Computed values

the reaction MoO2(NH)Cl* → MoO2Cl* + NH* on Mo/N-terminated β-Mo2N(001) was studied in rev-vdW-DF2 (remark: this method puts whole depositions too far uphill; the program warned about an electronic state), where its reaction energy (each species adsorbed separately) equals 0.05 eV.

An O atom (bonded to 1 In, 1 Ga and 1 Zn; 2.97 Å from the defect) at an O vacancy (charge +2; the missing O was bonded to 2 Ga and 1 Zn; nearest metals Zn at 1.9 Å, Ga at 2.1 Å, Ga at 2.7 Å, In at 3.6 Å and Ga at 3.8 Å) in a-InGaZnO₄ was studied in r²SCAN (remark: not checked against measurements; a learned potential made the glass; includes a lasting rearrangement of the glass; without the cell's charged background, about 0.2 eV higher per unit of positive charge; with the core hole its sign may differ), where its initial-state O 1s binding-energy shift (relative to its element's mean in the defect-free film) equals -0.20 eV and its initial-state O 1s binding-energy shift (relative to the same atom without the defect) equals -0.03 eV.

Within ωB97X-D3(BJ), gaseous MgCpH⁺ (doublet, cation of: (cyclopentadienyl)hydridomagnesium) is found to have a shortest Mg-C distance (center to ligand) of 2.470 Å, a longest Mg-C distance (center to ligand) of 2.502 Å, a Mg-H distance (center to ligand) of 1.659 Å and a Cp-Mg-H angle of 179 degrees.

The etch step (*O)2SiF2 + CH3F(g) → (*O)SiF3 + *OCH3 (CH3F breaking the Si-O back bond) on SiO₂(0001) (α-quartz, 9.7 geminal SiOH/nm²) (simulation cell of 1.44 nm²) was studied in RPBE//r²SCAN+rVV10 (remark: not checked against measurements), where its adsorption energy before reaction (negative if bound) equals -0.09 eV, its reaction energy (from the separated reactants to the product) equals 2.64 eV and its reaction energy (from the separated reactants to the product, at the best site found) equals 1.44 eV.

polar orthorhombic (Pca21) HfO2 with Be on 3.12% of the cation sites and compensating vacancies on 1.56% of the O sites ((001) film at +2% biaxial strain, one quasi-random Hf31BeO63 cell) was studied in r²SCAN+rVV10, where its mean Born effective charge of Be equals 1.95 e, its mean Born effective charge of Hf equals 5.18 e and its mean Born effective charge of O equals -2.58 e.

Within HSE06 on r²SCAN geometries, an In atom (bonded to 5 O; to 6 O without the defect; 3.29 Å from the defect) at interstitial H (charge -1; as a hydroxyl; nearest metals Ga at 2.4 Å, Zn at 2.4 Å, Ga at 2.6 Å, In at 2.8 Å and Zn at 2.9 Å) in a-InGaZnO (In:Ga:Zn = 2:2:1) (remark: such values missed their lab check, which had only other elements; a learned potential made the glass; it may ionize in a larger cell; metals trap two of the electrons, and in HSE06 such forms are almost never as stable as charge +1) is found to have a quadrupole coupling C_Q of ¹¹⁵In of 289 MHz.

Hf1 O2 (P2₁/c) (baddeleyite-type, a < b < c setting, β = 100°, [001] compression with zero transverse and shear stresses) was studied in r²SCAN, where its volume change (at 0.8% compressive strain) equals -0.5 %, its volume change (at 2% compressive strain) equals -1.3 %, its volume change (at 4% compressive strain) equals -2.6 %, its volume change (at 6% compressive strain) equals -4.0 %, its volume change (at 8% compressive strain) equals -5.4 % and its volume change (at 10% compressive strain) equals -6.9 %.

the reaction NH3* + Cl* → NH2* + HCl* on Al-terminated Al3Ti(110) was studied in harmonic transition-state theory on rev-vdW-DF2 (remark: this method missed its lab check on barriers), where its log10 of the backward rate constant in s⁻¹ (300 °C, per site at unit coverages) equals 8.1.

Within HSE06 (partly with r²SCAN force constants) + T-matrix and Boltzmann transport, Zr on the Si site in beta-SiC (charge state q = 0) (remark: the same calculation in r2SCAN missed its lab check; may not be converged in the phonon mesh; rough, as it's largely extrapolated to long waves; from a small supercell, whose images affect the defect strongly) is found to have a lattice thermal conductivity at 300 K (1e21 defects/cm³) of 75.0 W/(m K).

A Zn atom (bonded to 4 O at 1.93 to 2.05 Å) in amorphous In-Ga-Zn oxide (In:Ga:Zn = 2:3:1) (defect-free, quenched sample 2) was studied in HSE06 on r²SCAN geometries (remark: such values missed their lab check; a learned potential made the glass), where its quadrupole coupling C_Q of ⁶⁷Zn equals 22.9 MHz.

Within optB88-vdW//rev-vdW-DF2, atomic C adsorbed on Si-terminated hexagonal MoSi2(10-11) (remark: the same calculation in rev-vdW-DF2 missed its lab check) is found to have a formation energy (against CH4(g) and H2(g)) of 1.59 eV.

Within r²SCAN ΔSCF on r²SCAN+rVV10 geometries, an N atom (in C4H12N2Sn; bonded to 2 C and Sn) of reacted Sn(NMe2)4 (split into C4H12N2Sn (on Mo) and 2 × C2H6N (on Mo)) on bare (110)-oriented molybdenum surface (adsorption density 0.89 nm⁻²) (remark: its lab check passed, but had no case like this; other products may be lower; the hole is probably overscreened in this small cell; a charge-transfer final state, so the main line may lie higher) is found to have a core-level N 1s binding energy (from the Fermi level, calibrated to one measured line) of 397.93 eV.

the gas-phase dissociation ZrCl4(thf) → ZrCl3(thf) + Cl (thf: tetrahydrofuran) was studied in ωB97M-V//ωB97X-D3(BJ) (remark: not checked against measurements), where its bond dissociation energy at 0 K equals 4.72 eV.

Within PBE0-D3(BJ)//ωB97X-D3(BJ), the gas-phase dissociative electron attachment e⁻ + SiHFBr2 → SiFBr2⁻ + H (remark: not checked against measurements) is found to have a thermochemical threshold energy at 0 K of 0.82 eV.

Within r²SCAN-D4//PBE0-D3(BJ), the gas-phase reaction Rh(Me-amd)(C2H4)2 + NH3 → Rh(NH2)(C2H4)2 + HMe-amd (Me-amd: N,N'-dimethylacetamidinato) (remark: not checked against measurements; the saddle lies below the separated products; the barrier from the reactants' complex may be much higher) is found to have an activation enthalpy at 298 K (one step, from separated reactants) of -10.6 kJ/mol.

Within r²SCAN, an O atom (bonded to 1 In, 1 Ga and 1 Zn at 1.80 to 2.20 Å) in a-InGaZnO (In:Ga:Zn = 1:4:1) (pristine, quenched model 2) (remark: such values missed their lab check; a learned potential made the glass) is found to have a quadrupole coupling C_Q of ¹⁷O of 5.31 MHz and a field-gradient asymmetry η of 0.58.

Within PBE0-D3(BJ), the gas-phase reaction GeH3(SiH3) → GeH2 + SiH4 (remark: not checked against measurements) is found to have a reaction enthalpy at 298 K of 178.3 kJ/mol and a reaction entropy at 298 K and 1 bar of 133 J/(mol K).

Al at the Σ5 (210)[001] symmetric tilt grain boundary in fcc Rh (one solute atom per 0.81 nm²) was studied in RPBE (remark: only its sign in r2SCAN was checked against measurements), where its Rice-Wang change in the work of separation per solute atom (negative if embrittling) (solute at its most stable site on either fracture surface) equals 0.02 eV.

Within HSE, O vacancy with added F near the amorphous Al₂O₃/amorphous InGaZnO₄ interface (2.0 angstroms inside the Al₂O₃ (amorphous) from interface 2) (remark: one site in one model; a lower structure may be missing; not checked against measurements) is found to have a passivation reaction energy (negative if exothermic) exchanging atoms with F2 molecules (Fermi level at mid-gap of amorphous InGaZnO4) of -3.13 eV and a passivation reaction energy (negative if exothermic) from HF, releasing 1/2 H2 (Fermi level at mid-gap of amorphous InGaZnO4) of -0.22 eV.

Within r²SCAN+rVV10, a surface W atom (bonded to 10 W, and to Cl of the adsorbate; level with the adsorbate-free surface's top heavy atom; one of 3 alike) beside the adsorbed product of the step MoO2Cl2 → MoO2Cl* + Cl* on bare (110)-oriented tungsten surface (adsorption density 0.88 nm⁻²) (remark: the product may have lower forms) is found to have a shortest bond length W-W of 2.70 Å, a longest bond length W-W of 3.17 Å and a bond length W-Cl (to the adsorbate) of 2.57 Å.

An O atom (bonded to 2 In and 1 Ga; 3.28 Å from the defect) at an O vacancy (charge +2; the missing O was bonded to 1 In and 2 Ga; nearest metals Ga at 2.1 Å, In at 2.3 Å, Ga at 2.8 Å, In at 3.4 Å and Ga at 3.4 Å) in amorphous In-Ga oxide (In:Ga = 3:1) was studied in HSE06 on r²SCAN geometries (remark: such values missed their lab check; a learned potential made the glass; includes a lasting rearrangement of the glass), where its quadrupole coupling C_Q of ¹⁷O equals 6.05 MHz.

Within ωB97M-V//ωB97X-D3(BJ), the gas-phase ligand exchange NiCp2 + Al(CH3)3 → Ni(CH3)Cp + Al(CH3)2Cp (remark: not checked against measurements; one step's saddle wasn't found in DFT) is found to have a transition-state enthalpy at 298 K (relative to the separated reactants, triplet path, step 1 of 2) of 30.2 kJ/mol.

Within RPBE//r²SCAN+rVV10, the reaction O-H* + Hf(NEtMe)4 → O-Hf(NEtMe)3* + HNEtMe (first ligand exchange) on hydroxylated cubic bixbyite In₂O₃(111) with 3.4 bridging OH groups per nm² (A = 1.78 nm² per surface cell) (remark: r2SCAN+rVV10 missed its lab check on barriers; a barrierless path may exist) is found to have an activation barrier (from the adsorbed state) of 0.10 eV, a transition-state energy (relative to the separated reactants) of 1.15 eV, a reverse barrier (from the adsorbed products) of 0.43 eV and an overall barrier (largest rise from any state to a later one, desorption included) of 1.15 eV.

The reaction H2 → H* + H* on Cu2O(100) with 5.6 bridging OH per nm² (a model of copper's native oxide) (1.43 nm² cell) was studied in optB88-vdW//r²SCAN+rVV10 (remark: r2SCAN+rVV10 missed its lab check on barriers; a higher saddle may lie on the way; a lower path may exist), where its activation barrier (from the adsorbed state) equals 1.49 eV and its transition-state energy (relative to the separated reactants) equals 1.40 eV.

Within B3LYP-D4/C-PCM with no outer waters, [CeCl(OH)(H₂O)₆]²⁺(aq) (CN 8 dodecahedron, mult. = 1) is found to have a highest harmonic wavenumber of 3826 cm-1.

the N + Ir system (two neutral atoms in free space) (pair energy minus the sum of the isolated-atom energies, lowest state found) was studied in scalar-relativistic ωB97M-V (remark: not checked against measurements; lacks spin-orbit coupling, which matters here), where its interaction energy (0.8 Å apart) equals 134.6 eV, its interaction energy (0.9 Å apart) equals 73.38 eV, its interaction energy (1 Å apart) equals 38.59 eV, its interaction energy (1.1 Å apart) equals 18.39 eV, its interaction energy (1.2 Å apart) equals 6.653 eV and its interaction energy (1.3 Å apart) equals 0.042 eV.

Within PBE0-D3(BJ)/SMD//B3LYP-D4 with 12 explicit outer waters, the conversion of [Pb(NH₃)(H₂O)₅]²⁺ to [Pb(NH₃)₂(H₂O)₂]²⁺ in water with uptake of one NH₃ and loss of 3 H₂O (remark: the same calculation in ωB97M-V/SMD missed its lab check; the method's mean absolute error on like measurements is 2.2 log units) is found to have a log10 of the binding constant at 25 °C of 2.2.

Within harmonic transition-state theory on optB88-vdW//rev-vdW-DF2, the reaction Al(C2H5)3* → Al(C2H5)2* + C2H5* on Al-terminated θ-CuAl2(001) precovered with 21.9 Cu per nm² (1.46 nm² cell) (remark: the same calculation in rev-vdW-DF2 missed its lab check on clean surfaces' barriers; the surface itself rearranges; the layer rearranges into a lower form than its reference; an adsorbed state may be short-lived; the layer has a lower arrangement that the search missed; counts from the reactant's rearranged layer; the layer is metastable; may be too fast, as any rise to the separated fragments isn't counted) is found to have a log10 of the forward rate constant in s⁻¹ (200 °C) of 10.3, a log10 of the forward rate constant in s⁻¹ (300 °C) of 10.9 and a log10 of the forward rate constant in s⁻¹ (400 °C) of 11.3.

Within RPBE on r²SCAN geometries, Cu on the Ta site in N1 Ta2 (P3̄1m) (remark: not checked against measurements) is found to have a solution energy (against bulk Cu and bulk Ta) of 2.30 eV.

regular network O atom close to the interface of amorphous HfO₂ on amorphous InGaZn₄O₇ (4.0 Å into the amorphous InGaZn4O7 from interface 1, total charge +1, reaction: O-H → H on another O, sought towards the channel's middle) was studied in HSE06 + transition-state theory with a kT/h prefactor (remark: one path at one site in one model; may include a change elsewhere in the stack; not checked against measurements), where its log10 of the zero-point-corrected forward rate per second (at 125 °C) equals 3.7, its log10 of the zero-point-corrected forward rate per second (at 400 °C) equals 7.7, its log10 of the zero-point-corrected reverse rate per second (at 125 °C) equals -0.7 and its log10 of the zero-point-corrected reverse rate per second (at 400 °C) equals 5.1.

the reaction CCHCHCCCH2CC* → CCHCHCCCHCC* + H* on Ir(211) was studied in harmonic transition-state theory on RPBE//rev-vdW-DF2, where its log10 of the forward rate constant in s⁻¹ (200 °C) equals 0.6, its log10 of the forward rate constant in s⁻¹ (300 °C) equals 2.8, its log10 of the forward rate constant in s⁻¹ (400 °C) equals 4.4 and its log10 of the backward rate constant in s⁻¹ (300 °C, per site at unit coverages) equals 3.8.

Within r²SCAN-D4//ωB97X-D3(BJ), gas-phase Nb(NH₂)₅ fragmentation yielding Nb(NH₂)₄ and NH₂ (remark: not checked against measurements) is found to have a bond dissociation energy at 0 K of 2.78 eV.